{"compound": "InAs1−xPx (x = 0.1875)/InxAl1−xAs (x = 0.8125) heterojunction on a (001) InAs0.8125P0.1875 substrate", "method": "HSE06 with spin–orbit coupling", "electron barrier from InAs0.8125P0.1875 into In0.8125Al0.1875As [eV]": 0.161, "hole barrier from InAs0.8125P0.1875 into In0.8125Al0.1875As [eV]": 0.009, "theoretical band gap of InAs0.8125P0.1875 [eV]": 0.484, "theoretical band gap of In0.8125Al0.1875As [eV]": 0.653}